At the PET-OMAD-S+D3(BJ) (machine-learned potential) level, hexagonal ordered MoSe$_{1.5}$Te$_{0.5}$ in P-6m2, no. 187 shows a single-crystal elastic constant C44 of 31.11 GPa and a ν$_{VRH}$ of 0.238.
According to PET-MAD-S 1.6 (machine-learned potential), B5P3AsSb in R3m has a single-crystal elastic constant C44 of 115.0 GPa, a ν$_{VRH}$ of 0.165, an empirically predicted hardness H$_V$ of 19.42 GPa, a longitudinal wave speed c$_L$ in a polycrystal of 8.642 km s⁻¹, a transverse sound velocity v$_t$ of the polycrystalline aggregate of 5.473 km s⁻¹ and a Debye temperature (elastic) of 756.6 K.
At the HSE level, cubic AgCdHfPd in F-43m, no. 216 shows a single-crystal elastic constant C44 of 63.99 GPa and a ν$_{VRH}$ of 0.373.
At the rVV10 level, trigonal ordered MoS$_{0.75}$Se$_{0.25}$Te in P3m1, no. 156 shows a single-crystal elastic constant C44 of 12.98 GPa and a ν$_{VRH}$ of 0.236.
According to HISS, hexagonal CScSeY in P-6m2, no. 187 has a single-crystal elastic constant C44 of 81.21 GPa, a ν$_{VRH}$ of 0.222, a longitudinal wave speed c$_L$ in a polycrystal of 6.626 km s⁻¹, a transverse sound velocity v$_t$ of the polycrystalline aggregate of 3.960 km s⁻¹ and a Debye temperature (elastic) of 496.5 K.
At the PET-MAD-S 1.6 (machine-learned potential) level, rhombohedral LuNaTe$_2$ in R-3m, no. 166 shows a single-crystal elastic constant C44 of 18.32 GPa, a highest phonon frequency at q = 0 for the cell used in the calculation of 149.2 cm-1, a ν$_{VRH}$ of 0.239, a longitudinal wave speed c$_L$ in a polycrystal of 3.138 km s⁻¹, a transverse sound velocity v$_t$ of the polycrystalline aggregate of 1.837 km s⁻¹ and a Debye temperature (elastic) of 194.8 K.
According to SevenNet-0 (machine-learned potential), SrPdO3 in P6322 has a single-crystal elastic constant C44 of 34.80 GPa, a ν$_{VRH}$ of 0.341, a longitudinal wave speed c$_L$ in a polycrystal of 4.872 km s⁻¹, a transverse sound velocity v$_t$ of the polycrystalline aggregate of 2.392 km s⁻¹ and a Debye temperature (elastic) of 319.0 K.
According to PET-OMAD-S (machine-learned potential), CaPtWO6 in P312 has a single-crystal elastic constant C44 of 42.05 GPa, a ν$_{VRH}$ of 0.327, a longitudinal wave speed c$_L$ in a polycrystal of 4.599 km s⁻¹, a transverse sound velocity v$_t$ of the polycrystalline aggregate of 2.332 km s⁻¹ and a Debye temperature (elastic) of 331.8 K.
At the PET-MAD-S 1.6 (machine-learned potential) level, trigonal F$_6$GeLiNa in P312, no. 149 shows a single-crystal elastic constant C44 of 22.83 GPa, a ν$_{VRH}$ of 0.253, a longitudinal wave speed c$_L$ in a polycrystal of 4.549 km s⁻¹, a transverse sound velocity v$_t$ of the polycrystalline aggregate of 2.617 km s⁻¹ and a Debye temperature (elastic) of 379.9 K.
At the PET-OMAD-S (machine-learned potential) level, tetragonal BiIn$_2$Sb in P-4m2, no. 115 shows a single-crystal elastic constant C44 of 23.50 GPa, a ν$_{VRH}$ of 0.293, a longitudinal wave speed c$_L$ in a polycrystal of 3.044 km s⁻¹, a transverse sound velocity v$_t$ of the polycrystalline aggregate of 1.647 km s⁻¹ and a Debye temperature (elastic) of 165.4 K.
According to GGA-PBEsol, cubic AsNiZn in F-43m, no. 216 has a single-crystal elastic constant C44 of 35.20 GPa, a direction-averaged Drude plasma frequency of 6.323 eV, a direction-averaged ρλ of 9.602 10⁻¹⁶ Ω m², a ν$_{VRH}$ of 0.384, a longitudinal wave speed c$_L$ in a polycrystal of 4.744 km s⁻¹ and a transverse sound velocity v$_t$ of the polycrystalline aggregate of 2.056 km s⁻¹.
According to SevenNet-0 (machine-learned potential), KLaTl2I6 in R3 has a single-crystal elastic constant C44 of 2.43 GPa, a ν$_{VRH}$ of 0.421, a longitudinal wave speed c$_L$ in a polycrystal of 1.573 km s⁻¹, a transverse sound velocity v$_t$ of the polycrystalline aggregate of 0.581 km s⁻¹ and a Debye temperature (elastic) of 52.99 K.
According to PET-OMAD-S (machine-learned potential), hexagonal C$_2$PV$_4$Zn in P-6m2, no. 187 has a single-crystal elastic constant C44 of 130.9 GPa, a ν$_{VRH}$ of 0.256, a longitudinal wave speed c$_L$ in a polycrystal of 7.248 km s⁻¹, a transverse sound velocity v$_t$ of the polycrystalline aggregate of 4.152 km s⁻¹ and a Debye temperature (elastic) of 614.1 K.
According to PET-OMat-S (machine-learned potential), trigonal C$_5$Ta$_2$V$_2$W in P3m1, no. 156 has a single-crystal elastic constant C44 of 106.8 GPa, a ν$_{VRH}$ of 0.286, a longitudinal wave speed c$_L$ in a polycrystal of 6.719 km s⁻¹, a transverse sound velocity v$_t$ of the polycrystalline aggregate of 3.678 km s⁻¹ and a Debye temperature (elastic) of 558.5 K.
According to PET-OMAD-S (machine-learned potential), tetragonal MoNbPd in P4/nmm, no. 129 has a single-crystal elastic constant C44 of 63.60 GPa, a ν$_{VRH}$ of 0.360, a longitudinal wave speed c$_L$ in a polycrystal of 5.408 km s⁻¹, a transverse sound velocity v$_t$ of the polycrystalline aggregate of 2.531 km s⁻¹ and a Debye temperature (elastic) of 337.9 K.
According to PET-OMat-S (machine-learned potential), tetragonal GaRu$_2$Y$_3$ in P4/mmm, no. 123 has a single-crystal elastic constant C44 of 33.73 GPa, a ν$_{VRH}$ of 0.316, a longitudinal wave speed c$_L$ in a polycrystal of 4.379 km s⁻¹, a transverse sound velocity v$_t$ of the polycrystalline aggregate of 2.273 km s⁻¹ and a Debye temperature (elastic) of 274.8 K.
At the SevenNet-0 (machine-learned potential) level, hexagonal C$_2$InSbV$_4$ in P-6m2, no. 187 shows a single-crystal elastic constant C44 of 46.45 GPa, a ν$_{VRH}$ of 0.360, a longitudinal wave speed c$_L$ in a polycrystal of 5.477 km s⁻¹, a transverse sound velocity v$_t$ of the polycrystalline aggregate of 2.561 km s⁻¹ and a Debye temperature (elastic) of 360.5 K.
According to GGA-PBEsol, tetragonal AgCuHgS$_4$Sn in I-4, no. 82 has a single-crystal elastic constant C44 of 27.54 GPa, a ν$_{VRH}$ of 0.368, a longitudinal wave speed c$_L$ in a polycrystal of 4.047 km s⁻¹, a transverse sound velocity v$_t$ of the polycrystalline aggregate of 1.847 km s⁻¹ and a Debye temperature (elastic) of 220.2 K.
According to PET-OMat-S+D3(BJ) (machine-learned potential), Ti4Ni4In2SbAs in I-4 has a single-crystal elastic constant C44 of 68.14 GPa, a ν$_{VRH}$ of 0.276, a longitudinal wave speed c$_L$ in a polycrystal of 5.618 km s⁻¹, a transverse sound velocity v$_t$ of the polycrystalline aggregate of 3.127 km s⁻¹ and a Debye temperature (elastic) of 409.2 K.
At the PET-OMat-S (machine-learned potential) level, hexagonal Cu$_2$NiSn$_2$ in P-6m2, no. 187 shows a single-crystal elastic constant C44 of 39.91 GPa, a ν$_{VRH}$ of 0.311, a longitudinal wave speed c$_L$ in a polycrystal of 4.435 km s⁻¹, a transverse sound velocity v$_t$ of the polycrystalline aggregate of 2.323 km s⁻¹ and a Debye temperature (elastic) of 302.5 K.
At the SevenNet-l3i5 (machine-learned potential) level, tetragonal GaNRhSr$_2$ in P4/mmm, no. 123 shows a single-crystal elastic constant C44 of 24.30 GPa, a ν$_{VRH}$ of 0.299, a longitudinal wave speed c$_L$ in a polycrystal of 4.535 km s⁻¹, a transverse sound velocity v$_t$ of the polycrystalline aggregate of 2.428 km s⁻¹ and a Debye temperature (elastic) of 284.1 K.
According to PET-MAD-S 1.6 (machine-learned potential), trigonal Au$_3$FrS$_2$ in P-3m1, no. 164 has a single-crystal elastic constant C44 of 6.57 GPa, a ν$_{VRH}$ of 0.284, a longitudinal wave speed c$_L$ in a polycrystal of 1.516 km s⁻¹, a transverse sound velocity v$_t$ of the polycrystalline aggregate of 0.832 km s⁻¹ and a Debye temperature (elastic) of 87.96 K.
At the HISS+SOC level, tetragonal BiLi$_2$O$_4$Tl in I-42m, no. 121 shows a single-crystal elastic constant C44 of 12.77 GPa.
According to GGA-PBEsol, tetragonal CuN$_2$Sb in I-42d, no. 122 has a single-crystal elastic constant C44 of 56.55 GPa, a ν$_{VRH}$ of 0.368, a longitudinal wave speed c$_L$ in a polycrystal of 5.441 km s⁻¹, a transverse sound velocity v$_t$ of the polycrystalline aggregate of 2.487 km s⁻¹ and a Debye temperature (elastic) of 353.3 K.